Computed values

According to r2SCAN meta-GGA, HfTaAl6 [I4mm] has a density ρ of 6.66 g/cm^3, an E$_{compound}$ − E$_{competing}$ phases of 50 meV per atom, a cohesion energy of 4.84 eV/atom and a density of states at the Fermi level of 0.31 per eV per atom.
According to r2SCAN meta-GGA, VCrGa$_2$ [No. 225] has a highest magnetic moment on any atom of 3.19 Bohr magnetons, a magnetization of 0.11 T, a magnitude of the spin polarization at the Fermi level of 58 % and an energy by which FM order is favored over the best competing order of -198.7 meV per magnetic atom.
At the r2SCAN meta-GGA level, the (1 1 4) surface plane of Fe$_8$Co$_3$Pt [No. 139] shows a surface energy σ of 2.6 J m-2.
At the G0W0@r2SCAN, with spin-orbit coupling where it matters, averaged at 300 K, over all directions level, KNbS$_2$ [No. 160] shows a mean G₀W₀ electron effective mass of 0.69 mₑ.
At the r2SCAN meta-GGA level, Si$_{17}$C$_{18}$ [No. 146] shows an E$_{form}$ of -0.2 eV/atom.
At the linear response in r2SCAN level, BaC [No. 12] shows an electron-phonon coupling constant of 0.27.
At the Boltzmann equation in r2SCAN+rVV10 level, Mg$_3$VS$_4$ [No. 166] (remark: without scattering by spins) shows a lattice thermal conductivity anisotropy ratio κ$_{max}$/κ$_{min}$ at 300 K (BTE, r2SCAN) of 1.20, a minimum principal component of κ$_{ph}$(300 K) from the BTE at the r²SCAN level of 9.08 W/(m·K) and a mean phonon thermal conductivity κ$_{ph}$ at 300 K calculated using r2SCAN with van der Waals corrections of 10.3 W/(m·K).
At the r2SCANh level, hexagonal sodium phosphide shows a calculated bandgap energy of 1.4 eV.
According to HSE06 hybrid DFT, TaBO4 [I41/a] has an E$_{form}$ of -2.6 eV/atom.
According to r2SCAN meta-GGA, AgTaSi$_2$O$_7$ [No. 100] has a density ρ of 5.04 g/cm^3, an E$_{compound}$ − E$_{competing}$ phases of 25 meV per atom and a cohesion energy of 6.28 eV/atom.
At the HSE06 hybrid DFT level, Li$_3$CuH$_4$ [No. 121] shows a calculated minimum direct band gap of 4.01 eV, a density ρ of 2.03 g/cm^3 and an E$_{compound}$ − E$_{competing}$ phases of 21 meV per atom.
At the r2SCAN+U level, vanadyl arsenate (VO(AsO$_4$)) [No. 85] shows a calculated minimum direct band gap of 2.69 eV.
According to r2SCAN meta-GGA, ScSbO$_4$ [No. 13] has an ε$_∞$ (r2SCAN) of 4.18.
According to r2SCAN meta-GGA, Sc$_{14}$Ni$_3$Ga$_3$ [No. 137] has a smallest principal plasma frequency of 0.38 eV, an intraband plasma frequency maximised over crystal directions of 1.40 eV, a v$_F$ of 1.44 10⁵ m/s, a bulk resistivity times mean free path, ρ$_{0λ}$ of 60.0 10⁻¹⁶ Ω m², a resistivity times electron mean free path along the axis where the product is smallest of 42.8 10⁻¹⁶ Ω m² and a resistivity scaling figure of merit ρ$_0$ × λ (worst axis) of 301.5 10⁻¹⁶ Ω m².
At the r2SCAN meta-GGA level, Y$_5$Ge$_6$ [No. 65] shows a ratio of the second-largest to the largest principal plasma energy of 0.53, a planar-surface α$_s$ of 48 %, a visible light transmission (VLT) at 10 nm film thickness of 29 %, a plasmonic figure of merit −ε′/ε″ at 633 nm of 0.00, a reflectivity at 633 nm of 46 % and a difference in reflectivity between polarization directions at a wavelength of 633 nm of 6 points.
According to HSE06 hybrid DFT, Li$_4$Mg$_{12}$Al$_4$SiAs$_{12}$ [No. 197] has a volume per atom of 20 Å3/atom.
At the r2SCAN+rVV10 level, the (0001) surface plane of TlPb$_2$BiSe$_4$ [No. 166] shows a surface energy σ of 0.3 J m-2.
At the r2SCAN meta-GGA level, Au$_4$Cd$_3$Zn [No. 65] shows a shear elastic modulus of 23 GPa and a Young's modulus of 66 GPa.
According to r2SCAN meta-GGA, Mg$_2$Pt$_3$O$_8$ [No. 166] has a shear elastic modulus of 43 GPa and a Young's modulus of 119 GPa.
At the r2SCAN+rVV10 level, Sr$_4$As$_2$O [No. 139] shows an E$_{form}$ of -1.9 eV/atom.
At the Meep, on r2SCAN with the gap of HSE06 level, AgGe$_2$P$_3$ [No. 36] shows a 365 nm extinction ratio as a wire-grid polarizer of 39.5 dB and a wire-grid polarizer transmittance at 365 nm of 61 %.
According to r2SCAN+D4, platinum diselenide (PtSe$_2$) [No. 166] has a bulk modulus B of 41 GPa.
According to r2SCAN meta-GGA, SrSi4O9 [P-6c2] (temperature: 300) has a LTC in the direction of easiest heat flow at 300 K from the phonon Boltzmann equation at the r2SCAN level of 6.31 W/(m·K), an average lattice thermal conductivity κ$_L$ at 300 K without isotope scattering (Boltzmann transport equation, r2SCAN) of 3.56 W/(m·K), a relative weight of four-phonon processes in the scattering of heat-conducting phonons at 300 K (r2SCAN Boltzmann transport) of 9.4 %, a r2SCAN BTE mean free path Λ$_{50}$ at 50% thermal conductivity accumulation at 300 K of 3.7 nm, a κ$_{ph}$,a (300 K, r2SCAN BTE) of 2.17 W/(m·K) and a BTE-calculated b-direction phonon thermal conductivity κ$_{ph}$ at 300 K in r2SCAN of 2.17 W/(m·K).
At the r2SCAN+U level, the (0 0 1) surface plane of Pb$_2$Ni$_3$O$_8$ [No. 12] (no spin) (remark: may be polar) shows a surface energy σ of 1.1 J m-2.
According to r2SCAN meta-GGA, Li$_3$Ti$_4$NbO$_{12}$ [No. 146] has a shear elastic modulus of 81 GPa and a Young's modulus of 207 GPa.
At the r2SCAN+rVV10 level, the (0 1 0) surface plane of GaTeCl [No. 58] shows a surface energy σ of 0.1 J m-2.
At the isotropic Eliashberg theory in r2SCAN level, TcRu [No. 51] (spin-orbit: if heavy) shows a T$_c$ from the isotropic Eliashberg equations using r2SCAN with any SOC correction applied of 5.3 K.
According to GGA-PBEsol, Dy$_2$CdGe$_2$ [No. 127] (remark: 4f moments left out) has a magnetic moment of 0.0 μB/atom.
At the r2SCAN+rVV10 level, the (0 1 0) surface plane of Cs$_3$SbTe$_4$ [No. 62] shows a surface energy σ of 0.2 J m-2.
According to r2SCAN+rVV10, TlBa8InSb6O24 [I-4m2] has a magnetic moment of 0.0 μB/atom.
According to r2SCAN+rVV10, In$_5$As$_3$Se$_3$ [No. 25] has a volume per atom of 29 Å3/atom.
At the HSE06 hybrid DFT level, AcTaO$_4$ [No. 14] shows a calculated minimum direct band gap of 5.05 eV.